Computed values

When trigonal cesium manganese bismuth chloride CsMnBiCl6(11-20) in P312, trigonal (film thickness 10.2 Å) is calculated with HSE, the E_vac − E_CBM is 3.25 eV.
When the (100) surface of HfO2 in C2/m (7.7 Å film) is calculated with GGA-PBEsol, the computed electronic band gap is 4.04 eV. As measured, HfO2 (phase not stated) has a band gap of 5.6 eV (approximate, gate dielectric).
When a neutral Ca monovacancy (VCa) in monoclinic CaMoSiO5 in C2/c, monoclinic (32 atoms/cell) is calculated with HSE03 (remark: doubtful), the total magnetization of the cell is 6 μB.
We ran HSEsol on the (100) surface of RhNi in I41/amd (3.6 Å film) and found that its computed electronic band gap is 0.00 eV.
We ran HSE on hexagonal intermetallic Mg4IrPtAl2 in P-6m2, hexagonal and found that its electronic DOS in a window of about ±0.2 eV centered on the Fermi energy is 0.351 states/eV per atom.
When the (010) surface of MgHf3Pt2 in Pmc21 (8.0 Å film) is calculated with MS1, the workfunction is 3.65 eV.
We ran r2SCAN+D3(BJ) on an ultrathin sheet of monoclinic In4S2Se3Te in Pm, monoclinic (layer count 1) and found that its formation energy is -0.60 eV per atom.
When HfMoO4 in Cmmm is calculated with PBEsol+SOC, the electronic DOS in a window of about ±0.2 eV centered on the Fermi energy is 0.344 states/eV per atom, the largest atomic spin magnetic moment is 1.693 μB and the maximum absolute m_orb over all atomic sites is 0.095 μB.
When a neutral H interstitial (H(i)) in rhombohedral potassium thallium chloride KTlCl2 in R-3m, rhombohedral (28 atoms/cell) is calculated with MS-PBEl, the total magnetization of the cell is 1 μB.
When hexagonal calcium mercury oxide CaHgO2(11-20) in P6_3/mmc, hexagonal (film thickness 7.1 Å) is calculated with r2SCAN+D3(BJ)-ATM, the ionisation energy is 4.97 eV.
When a thin film exposing the (100) face of thallium copper selenide TlCu3Se2 (~14 Å thick) is calculated with optPBE-vdW, the ionisation energy is 4.09 eV.
We ran r²SCAN on a thin film exposing the (101) face of intermetallic ZrRh5Al4 (thickness: approx. 9 Å, indexing: ordered cell, substitution: Ga for outermost Al) and found that its workfunction is 3.93 eV.
We ran rev-vdW-DF2 on an ultrathin sheet of monoclinic Pt2S3Se in P2_1/m, monoclinic (layer count 1) and found that its cleavage energy Ecl is 0.35 J m⁻².
When Nb4SnC2P in P-6m2 is calculated with HSE, the computed electronic band gap is 0.00 eV.
When orthorhombic Ag2ClBr(110) in Fmm2, orthorhombic (film thickness 8.1 Å) is calculated with GGA-PBEsol, the E_vac − E_CBM is 3.82 eV.
When trigonal rubidium potassium niobium oxide Rb2KNb3O9 in P3m1, trigonal is calculated with N12, the formation energy is -2.45 eV per atom.
When monoclinic double perovskite Sr2InNbO6(010) (film thickness 5.8 Å) is calculated with GGA-PBEsol, the computed minimum direct band gap is 2.879 eV.
When monoclinic Cu2Ga2SeTe3 in C2, monoclinic is calculated with r2SCAN+SOC, the computed largest gap near EF is 0.521 eV and the computed HOMO-LUMO gap is 0.521 eV.
When tetragonal intermetallic YAg2Al2(110) in P4/nmm, tetragonal (film thickness 6.4 Å) is calculated with PET-OMAD-S (machine-learned potential), the surface energy σ is 1.28 J m⁻².
We ran PET-MAD-S 1.6 (machine-learned potential) on Au8Ag2InSn in C2/m and found that its formation energy is -0.05 eV per atom.
We ran r²SCAN on hexagonal lanthanum platinum arsenide LaPtAs(11-20) in P-6m2, hexagonal (film thickness 8.7 Å) and found that its electronic DOS in a window of about ±0.2 eV centered on the Fermi energy is 0.249 states/eV per atom.
We ran PBEsol+DMFT on a Si substitutional on Mn (SiMn) in L21 Co2MnGa (1 out of 8) and found that its maximum PM-phase persistent d-shell moment is 3.357 μB and its largest instantaneous d-shell magnetic moment is 3.554 μB.
We ran r²SCAN on a neutral Co vacancy in SrCo2Zn3 in P6/mmm (36-atom cell) (remark: doubtful: the moment doesn't fit the electron count, so bands are partly filled on this k-mesh) and found that its total magnetization of the cell is 2.295 μB and its largest atomic spin magnetic moment is 1.750 μB.
When monoclinic manganese nickel sulfide MnNi2S6 in C2/m, monoclinic is calculated with rVV10 (remark: without LO-TO splitting), the highest-frequency Γ mode without LO–TO splitting is 343 cm-1.
When orthorhombic cesium uranium silver selenide CsUAgSe3(110) in Cmcm, orthorhombic (film thickness 12.1 Å) is calculated with DFT-LDA, the net spin moment is 0.33 μ_B/atom.
When a neutral As monovacancy (VAs) (next to 1 B) in trigonal Ga2B4As3Sb3 in P3m1, trigonal (pure-element reservoirs, 36-atom supercell) is calculated with SevenNet-l3i5 (machine-learned potential), the formation enthalpy is 1.34 eV.
We ran r²SCAN on the (110) surface of Li2O in Fm-3m (4.9 Å film) and found that its surface energy σ is 1.12 J m⁻².
When an As substitutional on Se (AsSe) in tetragonal magnesium selenide in P4_2/mnm, tetragonal (1 out of 16) is calculated with optB88-vdW, the total magnetization of the cell is 0.997 μB and the largest atomic spin magnetic moment is 0.313 μB.
We ran HSE12s on a Sc substitutional on W (ScW) in orthorhombic tungsten titanium oxide WTi2O6 in C222, orthorhombic (1 out of 4) and found that its total magnetization of the cell is 5 μB and its largest atomic spin magnetic moment is 0.636 μB.
We ran sX-LDA on monoclinic InGa2P2Sb(010) in Cm, monoclinic (film thickness 8.2 Å) and found that its ionisation energy is 5.53 eV.
When a Hf substitutional on Zr (HfZr) in orthorhombic zirconium cobalt silicide ZrCoSi in Pnma, orthorhombic (1 out of 8) is calculated with r²SCAN, the electronic DOS in a window of about ±0.4 eV centered on the Fermi energy is 0.651 states/eV per atom.
When a neutral B interstitial in La3Ag3In in P-1 (28-atom cell, from the pure elements) is calculated with HSE (remark: doubtful: it includes the strain energy of another functional's geometry), the formation enthalpy is 0.59 eV.